Within PET-OMAD-S (machine-learned potential), NaLiZrSe3 in C2/m is found to have a transverse speed of sound in a polycrystal of 2.352 km/s and an elastic Debye temperature of 277.6 K.
Within r2SCAN+D3(BJ)+SOC, TiSnS2Te2 in P3m1 is found to have a density of states within about 0.2 eV of the Fermi level of 0.284 states/eV per atom.
Nb4Rh4Bi3Sb in P-43m was studied in r2SCAN+rVV10, where its formation energy equals -0.20 eV per atom.
Within PET-OMat-S (machine-learned potential), Zn3Y6Al2In in Immm is found to have a volume of 23.8 Å³ per atom.
InGa5As3Sb3 in P3m1 (+0.8% (0001) biaxial strain) was studied in PET-MAD-S 1.6 (machine-learned potential), where its lowest optical phonon at the zone centre (negative if imaginary) equals 32.20 cm⁻¹.
Nb2Pd in I4/mcm (-1.6% (001) biaxial strain) was studied in MS2, where its calculated band gap equals 0.00 eV.
Within PET-OMAD-S (machine-learned potential), CdHgSeTe in R3m is found to have a formation energy of -0.31 eV per atom.
Within rVV10, NiWTe in P3m1 is found to have a lowest optical phonon at the zone centre (negative if imaginary) of 96.95 cm⁻¹.
TlGaAlP3 in P3m1 was studied in GGA-PBEsol, where its formation energy equals -0.21 eV per atom.
GaAl2P2As in I-4m2 was studied in r²SCAN, where its lattice constant a equals 3.914 Å, its lattice constant c equals 16.59 Å, its density equals 3.405 g/cm³ and its mean distance to the nearest neighbour equals 2.386 Å.
AgBaOH in P4/nmm was studied in GGA-PBEsol, where its formation energy equals -1.16 eV per atom.
Within GGA-PBEsol, MoRu3 in Pmm2 is found to have a resistivity at 300 K of 15.2 μΩ cm.